{"formula": "monoclinic gallium sesquioxide", "case": "carbon interstitial, charge state +4, free-carrier scattering neglected, defect concentration 1 × 10²⁰ cm⁻³, directionally averaged", "xc": "PBEsol (partly with r2SCAN force constants) + T-matrix and Boltzmann transport", "remark": "the same calculation in r2SCAN missed its lab check on dopants that give free carriers; the defect's scattering is probably a little low; rough, as a distortion around the defect is nearly unstable", "lattice contribution to the thermal conductivity at 200 K [W m-1 K-1]": 11.3, "lattice contribution to the thermal conductivity at 400 K [W m-1 K-1]": 7.23, "lattice contribution to the thermal conductivity at 600 K [W m-1 K-1]": 5.45}
{"formula": "β-carborundum", "case": "chlorine substitutional on carbon, charge state +2, 1 unpaired electron, free-carrier scattering neglected, defect concentration 1 × 10²⁰ cm⁻³", "xc": "HSE06 (partly with r2SCAN force constants) + T-matrix and Boltzmann transport", "remark": "the same calculation in r2SCAN missed its lab check on dopants that give free carriers; the defect's scattering is probably a little low; leaves out scattering by the defect's spin or reorientation; may not be converged in the phonon mesh; from a small supercell, whose images affect the defect strongly", "lattice contribution to the thermal conductivity at 200 K [W m-1 K-1]": 384, "lattice contribution to the thermal conductivity at 400 K [W m-1 K-1]": 193, "lattice contribution to the thermal conductivity at 600 K [W m-1 K-1]": 135}